DFT-PBEsol run on BeAg2SnSe4 (space group I-4) finished: volume = 23.8 Å3/atom
PET-OMAD-S+D3(BJ) (machine-learned potential) run on ordered MgS0.5Se0.5 (space group R-3m), (0001) biaxial strain, ε = +0.5% (remark: without LO-TO splitting) finished: highest optical phonon frequency at Γ = 347 cm⁻¹
r²SCAN+D3(BJ) run on VS2 (space group R-3m), (0001) biaxial strain, ε = +1.6% finished: density of states within about 0.2 eV of the Fermi energy = 0.339 states/eV per atom, average electron speed at the Fermi level = 2.056 10⁵ m/s, spin polarization around the Fermi energy = 37.25 %, largest single-site spin moment (m_max) = 1.028 Bohr magnetons, strain energy = 0.319 meV atom⁻¹, ⟨σ∥⟩ (tension positive) = -0.498 GPa
AM05+U run on Cu2NiSiO4 (space group P2/m), -1.6% uniaxial strain along [001] finished: largest single-site spin moment (m_max) = 1.741 Bohr magnetons, strain energy = 1.900 meV atom⁻¹, tension-positive uniaxial stress = -3.546 GPa
TASK run on MoPdNi2Ge2 (space group P4mm), -1.5% uniaxial strain along [001] finished: calculated energy band gap = 0.00 eV
DFT (r2SCAN) run on TaNbMo8 (space group Cmmm), +1% biaxial strain in the (001) plane finished: volume = 16.2 Å3/atom
DFT (r2SCAN) run on V5Si (space group Cmmm), under 4.5 GPa pressure finished: unit-cell parameter a = 4.046 Å, b lattice parameter = 12.20 Å, c = 3.097 Å, volumetric mass density = 6.142 g/cm^3, average nearest-neighbour interatomic distance = 2.518 Å, minimum first-shell distance around V = 2.487 Å
HSE12 run on Ag2CuAl4 (space group P4/mmm) finished: density of states within about 0.2 eV of the Fermi energy = 0.213 states/eV per atom
HISS run on BaIrNiCu (space group R3m), (0001) biaxial strain, ε = +1.6% finished: volume = 21.3 Å3/atom
DFT (r2SCAN) run on SrAg2GeS2Se2 (space group C2) finished: min. optical phonon freq. at Γ (imag. as negative) = 43.71 cm⁻¹
DFT (r2SCAN) run on Ga5NP4 (space group I-4) finished: effective mass of electrons = 0.13 m_e
r²SCAN+D3(BJ) run on LuZrSbO6 (space group P312) finished: total (electronic + ionic) dielectric constant = 16.5
GFN1-xTB (tight binding) run on Sn4Si3C (space group P3m1) finished: volume = 23.4 Å3/atom
optPBE-vdW run on Y2GaSi2 (space group P4/mbm) finished: volume = 21.0 Å3/atom
MACE-MPA-0 (machine-learned potential) run on ZrAl3 (space group Pm-3m), at 12 GPa (remark: without LO-TO splitting) finished: highest optical phonon frequency at Γ = 388 cm⁻¹
MS-B86bl run on Y2Sc4In2PN (space group I4/mmm) finished: density of states within about 0.4 eV of the Fermi energy = 0.523 states/eV per atom
OFR2 run on Hg4SeTe3 (space group R-3m) finished: calculated energy band gap = 0.00 eV
DFT-PBEsol run on Ba3Mg4O7 (space group Immm) finished: heat of formation = -2.26 eV atom⁻¹
N12 run on Sc2HfIn3 (space group P4/mmm) finished: volume = 21.3 Å3/atom
hybrid DFT (HSE06) run on ordered In0.4Al0.6Sb (space group R3m) finished: heat of formation = -0.25 eV atom⁻¹
DFT-PBEsol run on ordered Na0.5Li1.5Se (space group P-4m2) (remark: without LO-TO splitting) finished: highest optical phonon frequency at Γ = 408 cm⁻¹
DFT-PBEsol run on Co3Ga2B2 (space group Cmmm) finished: heat of formation = -0.27 eV atom⁻¹
PET-OMat-S (machine-learned potential) run on Mg3AgCu2 (space group P-3m1) finished: heat of formation = -0.13 eV atom⁻¹
DFT-PBEsol run on MoPd4 (space group I4/m), +1% biaxial strain in the (001) plane finished: volume = 14.6 Å3/atom